Simulation summary

[HSEsol] Ir5Pt [Cmmm]: D(E) averaged from about 0.2 eV below to about 0.2 eV above EF = 0.771 states/eV per atom
[HSE06] Ca2Pt2Cd [Immm]: D(E) averaged from about 0.2 eV below to about 0.2 eV above EF = 0.327 states/eV per atom
[HSE06] Sc5Bi4Se(001) [I4/mmm], 14.6 Å thick film: D(E) averaged from about 0.2 eV below to about 0.2 eV above EF = 0.203 states/eV per atom
[r2SCAN+D3(BJ)] ZrTa2(10-10) [P63/mmc], 4.8 Å thick film: D(E) averaged from about 0.2 eV below to about 0.2 eV above EF = 1.190 states/eV per atom
[rVV10] Zr2TaS6 [C2/m]: D(E) averaged from about 0.2 eV below to about 0.2 eV above EF = 0.360 states/eV per atom, Voigt–Reuss–Hill shear modulus = 26.56 GPa, modulus of elasticity (Hill average) = 65.82 GPa, Poisson's ratio (Voigt–Reuss–Hill average) = 0.239
[HSE06] Cr2Rh3Zn(110) [P4/mmm], 8.5 Å thick film: D(E) averaged from about 0.2 eV below to about 0.2 eV above EF = 0.415 states/eV per atom, spin polarization near EF = 48.01 %, max. atomic spin moment ms = 3.618 μ_B
[r²SCAN] FeCo4Ni7 [P-1], (001) surface, 18.0 Å film: D(E) averaged from about 0.2 eV below to about 0.2 eV above EF = 0.822 states/eV per atom, spin polarization near EF = -68.44 %, max. atomic spin moment ms = 3.080 μ_B
[r²SCAN] ScGeTe(100) [P4/nmm], 5.7 Å thick film (remark: doubtful): D(E) averaged from about 0.2 eV below to about 0.2 eV above EF = 0.584 states/eV per atom
[HSE06] Y3PdZn2(110) [P4/mmm], 5.0 Å thick film: D(E) averaged from about 0.2 eV below to about 0.2 eV above EF = 0.934 states/eV per atom
[SCAN+rVV10] MgSc3In2 [P4/mmm]: D(E) averaged from about 0.2 eV below to about 0.2 eV above EF = 0.682 states/eV per atom
[r²SCAN] NiSi(100) [Pmmn], 8.8 Å thick film: D(E) averaged from about 0.2 eV below to about 0.2 eV above EF = 0.375 states/eV per atom
[r2SCAN+SOC] Sc3PtGa5(10-10) [P-62m], 5.7 Å thick film: D(E) averaged from about 0.2 eV below to about 0.2 eV above EF = 0.960 states/eV per atom
[HSE06] Fe6Co [R-3m]: D(E) averaged from about 0.2 eV below to about 0.2 eV above EF = 0.436 states/eV per atom, spin polarization near EF = -57.77 %, max. atomic spin moment ms = 3.013 μ_B
[PBEsol] AgCu6 [R-3]: D(E) averaged from about 0.2 eV below to about 0.2 eV above EF = 0.310 states/eV per atom, Voigt–Reuss–Hill shear modulus = 49.47 GPa, modulus of elasticity (Hill average) = 134.4 GPa, elastic tensor component C11 = 246.7 GPa, elastic tensor component C12 = 124.4 GPa, elastic tensor component C13 = 104.4 GPa
[PBEsol] AgZn4 [C2/m], (100) surface, 11.8 Å film: D(E) averaged from about 0.2 eV below to about 0.2 eV above EF = 0.284 states/eV per atom
[vdW-DF3-opt1] NiAgCu2Al6(11-20) [P3m1], 8.3 Å thick film: D(E) averaged from about 0.2 eV below to about 0.2 eV above EF = 0.261 states/eV per atom
[r²SCAN] TaPt3Ni [C2/c]: D(E) averaged from about 0.2 eV below to about 0.2 eV above EF = 0.836 states/eV per atom
[HSE06] Ca3Pt2In3(10-10) [P-62m], 6.4 Å thick film (remark: doubtful): D(E) averaged from about 0.2 eV below to about 0.2 eV above EF = 0.610 states/eV per atom
[PBEsol] In3Se(10-10) [R-3m], 6.8 Å thick film: D(E) averaged from about 0.2 eV below to about 0.2 eV above EF = 0.402 states/eV per atom
[TM] Hf3Se4Te2 [C2/m]: D(E) averaged from about 0.2 eV below to about 0.2 eV above EF = 0.081 states/eV per atom
[HSE06] WTi2VC4(010) [C2/m], 7.5 Å thick film: D(E) averaged from about 0.2 eV below to about 0.2 eV above EF = 0.277 states/eV per atom
[r²SCAN] BaSrPdAl [R3m]: D(E) averaged from about 0.2 eV below to about 0.2 eV above EF = 0.952 states/eV per atom, average vF = 3.185 10⁵ m/s
[HSEsol] CrFe3Sb4 [P-3m1], (10-10) surface, 6.8 Å film: D(E) averaged from about 0.2 eV below to about 0.2 eV above EF = 0.337 states/eV per atom, spin polarization near EF = 6.10 %, max. atomic spin moment ms = 3.641 μ_B
[HSE06] Ti3Al7 [C2/m], (110) surface, 15.0 Å film: D(E) averaged from about 0.2 eV below to about 0.2 eV above EF = 0.336 states/eV per atom
[r2SCAN+SOC] Nb5V(110) [C2/m], 12.2 Å thick film: D(E) averaged from about 0.2 eV below to about 0.2 eV above EF = 1.236 states/eV per atom
[r²SCAN] VPt(110) [P4/mmm], 5.7 Å thick film: D(E) averaged from about 0.2 eV below to about 0.2 eV above EF = 1.041 states/eV per atom
[vdW-DF2] SrCu3, (11-20) slab, ca. 10 Å thick, outermost copper exchanged for gold (remark: doubtful): D(E) averaged from about 0.2 eV below to about 0.2 eV above EF = 0.398 states/eV per atom
[LDA] SrCaPtAu, (110) slab, ca. 8 Å thick, outermost gold exchanged for copper (remark: doubtful): D(E) averaged from about 0.2 eV below to about 0.2 eV above EF = 0.435 states/eV per atom
[HSE06] Ru2PtAl3 [P4/mmm], (101) surface, 11.4 Å film (remark: doubtful): D(E) averaged from about 0.2 eV below to about 0.2 eV above EF = 0.259 states/eV per atom
[PBEsol] fluorite-type PtAl2: D(E) averaged from about 0.2 eV below to about 0.2 eV above EF = 0.395 states/eV per atom, average vF = 9.903 10⁵ m/s
[vdW-DF-cx] MnTi2S4 [C2/m]: D(E) averaged from about 0.2 eV below to about 0.2 eV above EF = 0.452 states/eV per atom, spin polarization near EF = -40.31 %, max. atomic spin moment ms = 3.825 μ_B
[HSE06] YNiCuSi2(100) [I-4m2], 5.9 Å thick film: D(E) averaged from about 0.2 eV below to about 0.2 eV above EF = 0.426 states/eV per atom